Computed values

orthorhombic BaCO3(001)/cubic AlP(110), fit 2 by r2SCAN+rVV10 with HSE06 band edges → valence band offset ΔEv (positive if lower in AlP) -2.38 eV, conduction band offset ΔEc (positive if lower in AlP) 1.62 eV
orthorhombic Bi2GeO5(100)/orthorhombic Ge2ON2(110) by r2SCAN+rVV10 with HSE06 band edges → valence band offset ΔEv (positive if lower in Ge2ON2) 0.0831 eV, conduction band offset ΔEc (positive if lower in Ge2ON2) -0.843 eV
SiO2(100) [I-42d]/cubic BaSnO3(110) by r2SCAN+rVV10 with HSE06 band edges → valence band offset ΔEv (positive if lower in BaSnO3) -1.53 eV, conduction band offset ΔEc (positive if lower in BaSnO3) 3.72 eV
trigonal CaSb2O6(11-20)/monoclinic MgWO4(010) by r2SCAN+rVV10 with HSE06 band edges → valence band offset ΔEv (positive if lower in MgWO4) -0.385 eV, conduction band offset ΔEc (positive if lower in MgWO4) -0.395 eV
F-43m InP(110) on F-43m InAs(110) by r2SCAN+rVV10 with HSE06 band edges → valence band offset ΔEv (positive if lower in InAs) -0.451 eV, conduction band offset ΔEc (positive if lower in InAs) 0.640 eV; vs experimental value: the interface of InP with InAs: conduction band offset = 0.5 eV (InP's edge is the higher)
rhombohedral GeSb2Te4(0001)/cubic PbF2(111) by r2SCAN+rVV10 with HSE06 band edges → valence band offset ΔEv (positive if lower in PbF2) 3.04 eV, conduction band offset ΔEc (positive if lower in PbF2) -2.16 eV
cubic Ca3BiN(110)/cubic BaSnO3(110) by r2SCAN+rVV10 with HSE06 band edges → valence band offset ΔEv (positive if lower in BaSnO3) 3.38 eV, conduction band offset ΔEc (positive if lower in BaSnO3) 1.50 eV
tetragonal Sr2ZnN2(001)/kesterite-type Cu2ZnSnS4(100) by r2SCAN+rVV10 with HSE06 band edges → valence band offset ΔEv (positive if lower in Cu2ZnSnS4) 0.268 eV, conduction band offset ΔEc (positive if lower in Cu2ZnSnS4) 0.559 eV
cubic SrTiO3(100)/orthorhombic Bi2SiO5(100), fit 2 by r2SCAN+rVV10 with HSE06 band edges → valence band offset ΔEv (positive if lower in Bi2SiO5) -0.110 eV, conduction band offset ΔEc (positive if lower in Bi2SiO5) -0.513 eV
cubic Rb2O(111)/cubic RbF(100) by r2SCAN+rVV10 with HSE06 band edges → valence band offset ΔEv (positive if lower in RbF) 4.77 eV, conduction band offset ΔEc (positive if lower in RbF) -0.230 eV
pyroxene-type BiGaO3(001)/cubic Cu3TaS4(110) by r2SCAN+rVV10 with HSE06 band edges → valence band offset ΔEv (positive if lower in Cu3TaS4) -1.63 eV, conduction band offset ΔEc (positive if lower in Cu3TaS4) -1.53 eV
ReO3-type ScF3(110)/antifluorite K2Te(110) by r2SCAN+rVV10 with HSE06 band edges → valence band offset ΔEv (positive if lower in K2Te) -6.06 eV, conduction band offset ΔEc (positive if lower in K2Te) -0.0480 eV